Simulation summary

When the band of the bend of OH bonded to Si (mixed with the Si-O stretch of OH bonded to Si; motion of the slab's own bonds; the 3rd highest in wavenumber of 3 such; one mode per cell) at the reacting site before the step (O)2Hf(NEtMe)2* + H2O → (O)2Hf(NEtMe)(OH)* + HNEtMe (earlier: Hf(NEtMe)4 binds at O-H and loses NEtMe as HNEtMe, then the grafted group loses NEtMe as HNEtMe to another O-H) on a-SiO<sub>2</sub> with 4.1 surface OH sites per nm² (simulation cell of 1.5 nm²) is calculated with r2SCAN+rVV10 (remark: one small patch, and a learned potential made the glass; less sure, as it couples to atoms that were held), the share of the named motion in the band is 43 %.